Formula  Case  Theory  Remark  Peak cross-section of the O K-edge absorption (1st of 3 peaks) [Mb]  Peak cross-section of the O K-edge absorption (2nd of 3 peaks) [Mb]  Peak cross-section of the O K-edge absorption (3rd of 3 peaks) [Mb]
low-density amorphous InGaZnO$_4$ (5.24 g/cm³)  O atom (neighbours Ga at 1.75 Å (which has 3 O), Ga at 1.90 Å (4 O), Zn at 1.96 Å (4 O); 2.95 Å from the defect) at an O vacancy (charge +2; the missing O was bonded to 2 In and 1 Ga; nearest metals In at 2.4 Å, Ga at 2.5 Å, In at 2.6 Å, Ga at 3.2 Å and In at 3.4 Å), broadening of 1 eV, energy axis shifted so the ZnO peak matches experiment  LAK with a full core hole on r2SCAN geometries  not checked against measurements; a learned potential made the glass  0.49  0.71  1.02